We ran r²SCAN+rVV10 on orthorhombic ZnBe2Br6 [Pmm2] and found that its static dielectric constant ε_0 is 5.5.
When ZrV2O6F2 [P-3m1] is calculated with r²SCAN, the static dielectric constant ε_0 is 12.7.
When hexagonal KGe3TaO9 [P-6c2] is calculated with r²SCAN, the static dielectric constant ε_0 is 9.6.
When irarsite (IrAsS) [P213] is calculated with r²SCAN, the static dielectric constant ε_0 is 16.9.
When LiCa2SiN3 [C2/c] is calculated with r²SCAN, the static dielectric constant ε_0 is 19.4.
We ran r²SCAN+D4 on monoclinic AlNb(CN2)4 [P2/c] and found that its static dielectric constant ε_0 is 11.5.
When Zn2GeSiSb4 [I-4] is calculated with r²SCAN+rVV10, the static dielectric constant ε_0 is 16.8.
When KCO2(NO3) [P1] is calculated with r²SCAN, the static dielectric constant ε_0 is 4.9.
We ran r²SCAN+rVV10 on rhombohedral K3LiI4 [R3m] and found that its static dielectric constant ε_0 is 4.6.
When TlBiO2 [C2/c] is calculated with r²SCAN, the static dielectric constant ε_0 is 14.6.
We ran r²SCAN on monoclinic NbMoO5(OH) [Pc] and found that its static dielectric constant ε_0 is 28.4.
When orthorhombic Ba2HfTe2Se2 [Pbam] is calculated with r²SCAN+rVV10, the static dielectric constant ε_0 is 21.7.
We ran r²SCAN+rVV10 on HgCdGeTe4 [I-4] and found that its static dielectric constant ε_0 is 15.5.
We ran r²SCAN on Hf3GeO8 [P2] and found that its static dielectric constant ε_0 is 21.9.
We ran r²SCAN+rVV10 on defect chalcopyrite zinc gallium telluride and found that its static dielectric constant ε_0 is 11.6.
When orthorhombic cesium strontium bromide [Pnma] is calculated with r²SCAN+rVV10, the static dielectric constant ε_0 is 6.6.